HSE06 on r2SCAN geometries run on amorphous GaZnO_x (Ga/Zn = 1/5), Zn atom (bonded to 4 O; 3.68 Å from the defect) at an O vacancy holding one H (charge +1; as H on metal; the missing O was bonded to 1 Ga and 3 Zn; nearest metals Zn at 1.7 Å, Zn at 2.1 Å, Zn at 2.2 Å, Ga at 3.0 Å and Zn at 3.4 Å) (remark: such values missed their lab check; a learned potential made the glass; the sign means little, as η is near 1) finished: C_Q(⁶⁷Zn) = -17.9 MHz